DFT results

Formula; Symmetry; System; Theory; Remark; Result
amorphous Ga-Zn oxide (Ga:Zn = 5:1); -; "Ga atom (neighbours O at 1.82, 1.87, 1.94 and 1.97 Å; nearest metal Ga at 2.84 Å; 1.64 Å from the defect) at an O vacancy holding one H (charge 0; as H on metal; the missing O was bonded to 3 Ga; nearest metals Ga at 1.6 Å, Ga at 1.7 Å, Ga at 1.9 Å, Zn at 3.2 Å and Ga at 3.3 Å)"; HSE06 on r²SCAN geometries; "not checked against measurements; a learned potential made the glass; this method's Ga and In couplings were 30 to 70% too small in two measured radicals; the isotropic part lacks core polarization; this form is never the stable one in HSE06"; "⁶⁹Ga isotropic hyperfine coupling constant 671 MHz; smallest-magnitude ⁶⁹Ga A-tensor principal value 639 MHz; ⁶⁹Ga hyperfine tensor eigenvalue of second-largest magnitude 642 MHz; ⁶⁹Ga hyperfine principal value (largest in magnitude) 730 MHz"
adsorbed N atom on RhAl(110) with mixed Al–Rh termination; -; -; optB88-vdW//rev-vdW-DF2; the same calculation in rev-vdW-DF2 missed its lab check; E_form using NH3 gas and H2 gas as references 0.75 eV
Si(CH3)(CHCH2)* fragmentation step giving SiCHCH2* + CH3* on an Cu(111) slab; -; -; RPBE//rev-vdW-DF2; not checked against measurements; reaction energy with each species adsorbed separately 0.74 eV
Rh(111) under a methylated silica monolayer that faces it with 4 hydroxyl groups per Si8O12 cell; -; low-k model surface; r²SCAN; "not checked against measurements; an idealized interface; one of the cells came out magnetic"; work of adhesion of the interface 0.121 J/m²
Ta2N; P-3m1; single-crystalline, specularity parameter p = 0, average over crystal orientations; r²SCAN + spin-orbit coupling + a Boltzmann size-effect model; "not checked against measurements; its bulk resistivity comes from a calculation that missed its lab check"; "resistivity of a 5 nm wide square wire at 295 K 42.4 μΩ-cm; resistivity of a 10 nm wide square wire at 295 K 31.2 μΩ-cm; resistivity of a 20 nm wide square wire at 295 K 25.7 μΩ-cm; resistivity of a 50 nm wide square wire at 295 K 22.6 μΩ-cm"
BaZrO3 perovskite; -; film with 0% equibiaxial strain in the (110) plane, P-1 symmetry, axes apc ≤ bpc, monodomain, cell fully clamped, 0 K; GGA-PBEsol; "not checked against measurements; its symmetry isn't settled"; "mean static dielectric constant ε0 55.9; through-thickness static relative permittivity 53.9; zero-frequency relative permittivity along a 55.6; static dielectric constant along b 52.4; static permittivity parallel to the c axis 59.7"
Si nitride Si-N scission by HF (Si(NH2)2(OH)-N(SiH3)2 cluster, aqueous phase); -; 1 M etchant, 3 more waters treated explicitly, associative channel; ωB97M-V/C-PCM//B3LYP-D4; this method missed its lab check; "Gibbs energy change ΔG for forming the prereaction complex from the separated reactants at 25 °C 3.5 kJ/mol; ΔG_TS1 relative to the sum of the isolated reactants (Si–F bond making, T = 25 °C) 25.9 kJ/mol; free energy of intermediate 1 (adduct) at 25 °C with respect to the separated reactants -26.0 kJ/mol; G_rel of the 2nd TS (H transfer, 25 °C, reference: reactants at infinite separation) 14.4 kJ/mol; ΔG(IM2) relative to isolated reactants (adduct, T = 25 °C) 17.9 kJ/mol; G_rel of TS3 (Si–O formation + H transfer, 25 °C, zero at isolated reactants) 23.5 kJ/mol"
gas-phase electron-impact dissociative ionization e + TiCl2(OH) → TiCl(OH)⁺ + Cl + 2e; -; -; ωB97M-V//ωB97X-D3(BJ); not checked against measurements; thermochemical threshold at 0 K 12.06 eV
Ga in place of one Sc atom 4.9 Å below the Al/Sc-terminated Al3Sc(111) surface; -; -; RPBE on rescaled rev-vdW-DF2 geometries; the same calculation in rev-vdW-DF2 missed its lab check on pure metals; E_subst for Ga replacing Sc, with μ(Ga) = E(GaH3, gas) − (3/2)E(H2, gas) and μ(Sc) = E(solid Sc) per atom 1.41 eV
[TeF(OH)3(H2O)](aq) + HF ⇌ [TeF2(OH)2](aq) + 2 H2O; -; -; PBE0-D3(BJ)/SMD//B3LYP-D4 with no outer waters; not checked against measurements, and ωB97M-V/SMD's mean absolute error on binding constants is 8.1 log units; log10 equilibrium constant (25 °C) 7.8
gas-phase abstraction reaction of H atoms with MoCl4 to give MoCl3 and HCl; -; -; transition-state theory with Eckart tunneling on PBE0-D3(BJ)//ωB97X-D3(BJ); "not checked against measurements; overstated, as the saddle lies below the reactants"; "log10 k at 100 °C (high-pressure limit, k in cm³ molecule⁻¹ s⁻¹) -9.5; log10 k at 200 °C (high-pressure limit, k in cm³ molecule⁻¹ s⁻¹) -9.7; log10 k at 300 °C (high-pressure limit, k in cm³ molecule⁻¹ s⁻¹) -9.8; log10 k at 400 °C (high-pressure limit, k in cm³ molecule⁻¹ s⁻¹) -9.9"
clean m-HfO2(001); -; C atom (bonded to 2 H, C and S) of intact adsorbed EtSH, at a coverage of 0.95/nm²; PBEsol ΔSCF on r²SCAN+rVV10 geometries; "not checked against measurements; the surface is metastable, as it has a lower form; at best metastable, as a reacted form is lower"; core-level C 1s binding-energy shift (relative to C bonded to 2 H, C and S in gaseous EtSH) -0.61 eV
W adatom on Ru(0001); -; -; GGA-PBEsol; the same calculation in r2SCAN+rVV10 missed its lab check on metal adatoms; energy of adsorption from the free atom (negative for stable adsorption) -7.658 eV
amorphous In-Ga-Zn oxide (In:Ga:Zn = 3:1:2); -; O atom (bonded to 2 In and 1 Zn at 2.02 to 2.18 Å), defect-free, quenched sample 4; LAK on r²SCAN geometries; "such values missed their lab check; a learned potential made the glass"; ¹⁷O quadrupolar coupling constant C_Q 4.50 MHz
oxygen-modified ML MoS2 (2.9 S/nm² replaced, each by 2 O); -; removal of one surface atom as SO(g), 1.40 nm^2 surface supercell; HSE06//r²SCAN+rVV10; "not checked against measurements; a rebuilt layer, which a real surface needn't reach; an upper bound; this coverage is unstable against its neighbours, or a lower structure was missed"; lowest-energy removal cost among the sites examined, any ligands taken off the surface 1.39 eV
SiH3(NMe2) adsorbed on amorphous SiO2 with 4.1 F per nm²; -; 0.69 intact molecules per nm²; r²SCAN+rVV10; "one small patch, and a learned potential made the glass; the surface is metastable, as it has a lower form"; "Q_Bader(adsorbate), net 0.04 e; change in vacuum level on adsorption -0.06 eV"
amorphous In-Zn-O with In:Zn = 1:2; -; "Zn atom (bonded to 4 O; 3.68 Å from the defect) at interstitial H (charge -1; as a hydroxyl; nearest metals Zn at 2.3 Å, Zn at 2.4 Å, Zn at 2.5 Å, In at 2.8 Å and Zn at 3.0 Å)"; HSE06 on r²SCAN geometries; "such values missed their lab check; a learned potential made the glass; metals trap two of the electrons, and in HSE06 such forms are almost never as stable as charge +1"; zinc-67 quadrupolar coupling C_Q 28.6 MHz
amorphous In-Ga-Zn oxide (In:Ga:Zn = 2:1:2); -; "O atom (bonded to 2 In and 2 Zn; 3.35 Å from the defect) at interstitial H (charge +1; as a hydroxyl; nearest metals Ga at 2.3 Å, Zn at 2.4 Å, Ga at 2.5 Å, Ga at 2.9 Å and In at 3.3 Å)"; LAK on r²SCAN geometries; "such values missed their lab check; a learned potential made the glass; includes a lasting rearrangement of the glass"; ¹⁷O quadrupolar coupling constant C_Q -2.27 MHz
gas-phase reaction Al(EtCp)(CH3)2 → Al(cyclo[C(CH2)CHCHCHCH])(CH3)2 + CH3; -; -; RPBE//PBE0-D3(BJ); not checked against measurements; ΔHr(T = 298 K) 255.1 kJ/mol
an isolated pair of neutral N and Nb atoms; -; lowest electronic state found, relative to the separate atoms; scalar-relativistic CCSD(T); not checked against measurements; "two-body interaction energy at 1.4 Å separation -3.576 eV; two-body interaction energy at 1.5 Å separation -5.388 eV"
gaseous Os(OH); -; name: hydroxoosmium; ωB97M-V//ωB97X-D3(BJ); "not checked against measurements; includes a large, rough spin-orbit shift"; ionisation energy (vertical) 8.43 eV
wurtzite ZnO; P6_3mc; oxygen divacancy (v_O–v_O), defect charge +1, electron spin 1/2, point symmetry ~C1; HSE06; this charge is never the stable one; "total spin population on the O atoms 0.30 electrons; total spin population on the Zn atoms 0.70 electrons"
HfZrO4; Pc; F on O's site next to N on O's site, polar orthorhombic phase, Hf and Zr in alternate (001) planes, charge -2, on the O site with 2 Zr at 2.04 to 2.16 Å and 1 Hf at 2.13 Å and the O site with 2 Hf at 2.12 to 2.24 Å and 2 Zr at 2.15 to 2.26 Å; r²SCAN; -; "Bader atomic charge at a single Zr site (distance to defect centre: 3.0 Å) 2.65 e; Bader atomic charge at a single Zr site (distance to defect centre: 3.2 Å) 2.23 e; Bader atomic charge at a single O site (distance to defect centre: 3.2 Å) -1.34 e; Bader atomic charge at a single Hf site (distance to defect centre: 3.2 Å) 2.60 e; Bader atomic charge at a single O site (distance to defect centre: 3.7 Å) -1.35 e; q_Bader(O) averaged over 2 atoms 4.0 Å from the defect center -1.35 e"
reactant-side complex (Si(OCH3)3(CH2CH2CH3) + C6H5OH → Si(OCH3)2(OC6H5)(CH2CH2CH3) + CH3OH, gas phase); -; "singlet; second reactant: a molecular model of a phenolic hydroxyl; surface modeled: an oxidised carbon mask, or a resist"; r²SCAN-D4//ωB97X-D3(BJ); not checked against measurements; H_rel (298 K, separated reactants as zero) -40.0 kJ/mol